First-principles data

crystal, system, theory, remark, result
"ZrO2:(Si,Ti) in the polar Pca2₁ phase, on 3.12% and 3.12% of cation sites respectively", "fully relaxed, one Zr30SiTiO64 special quasirandom structure (SQS), single-domain, x_1 along the long axis and x_3 along P, with P referenced to fluorite", PBEsol, not checked against measurements; the polar phase is strongly distorted; functionals disagree widely, piezoelectric constant e33 -2.16 C/m²
polar orthorhombic (Pca21) ZrO2 with Ca on 6.25% of the cation sites and Nb on 12.5% of the cation sites, "stress-free, one quasi-random Zr26Nb4Ca2O64 cell, single domain, axis 1 the long one and 3 along the polarization as counted from fluorite", PBEsol, not checked against measurements, piezoelectric constant e33 -1.29 C/m²; piezoelectric constant e31 -1.75 C/m²; piezoelectric constant e32 -1.79 C/m²; piezoelectric constant e15 -0.17 C/m²; piezoelectric constant e24 1.08 C/m²
wurtzite polymorph of GaN with As substituting for 4.17 of every 100 anions, "no external stress, supercell composition Ga48N46As2, one polar domain", LDA, not checked against measurements, "piezoelectric constant e33 0.82 C/m²; piezoelectric constant e31 -0.41 C/m²; piezoelectric constant e15 -0.29 C/m²; piezoelectric constant e31,f of a clamped film -0.61 C/m²"
wurtzite GaN with Be on 4.17% of the cation sites and Zr on 4.17% of the cation sites, "stress-free, one quasi-random Ga44Be2Zr2N48 cell, single domain", HSE06, not checked against measurements, "piezoelectric constant e33 0.85 C/m²; piezoelectric constant e31 -0.40 C/m²; piezoelectric constant e15 -0.27 C/m²; piezoelectric constant e31,f of a clamped film -0.63 C/m²"
polar orthorhombic (Pca21) Hf0.25Zr0.75O2 with Mg on 6.25% of the cation sites and compensating vacancies on 3.12% of the O sites, "stress-free, one quasi-random Zr23Hf7Mg2O62 cell, single domain, axis 1 the long one and 3 along the polarization as counted from fluorite", LDA, not checked against measurements, piezoelectric constant e33 -0.82 C/m²; piezoelectric constant e31 0.09 C/m²; piezoelectric constant e32 -1.05 C/m²; piezoelectric constant e15 0.13 C/m²; piezoelectric constant e24 0.84 C/m²
wurtzite AlN with Be on 4.17% of the cation sites and Ti on 4.17% of the cation sites, "stress-free, one quasi-random Al44Be2Ti2N48 cell, single domain", PBEsol, not checked against measurements, "piezoelectric constant e33 1.65 C/m²; piezoelectric constant e31 -0.59 C/m²; piezoelectric constant e15 -0.29 C/m²; piezoelectric constant e31,f of a clamped film -1.14 C/m²"
"HfO2:(Y,V) in the polar Pca2₁ phase, on 3.12% and 3.12% of cation sites respectively", "fully relaxed, one Hf30YVO64 special quasirandom structure (SQS), single-domain, x_1 along the long axis and x_3 along P, with P referenced to fluorite", PBEsol, not checked against measurements, piezoelectric constant e33 -1.57 C/m²; piezoelectric constant e31 -2.46 C/m²; piezoelectric constant e32 -1.80 C/m²; piezoelectric constant e15 -0.37 C/m²; piezoelectric constant e24 0.65 C/m²
polar Pca2₁ HfO2 containing Ho on 12.5% of cation sites together with compensating O-site vacancies on 3.12% of O sites, "fully relaxed, one Hf28Ho4O62 special quasirandom structure (SQS), single-domain, x_1 along the long axis and x_3 along P, with P referenced to fluorite", LDA, not checked against measurements, piezoelectric constant e33 -0.80 C/m²; piezoelectric constant e31 0.27 C/m²; piezoelectric constant e32 -0.98 C/m²; piezoelectric constant e15 0.33 C/m²; piezoelectric constant e24 0.79 C/m²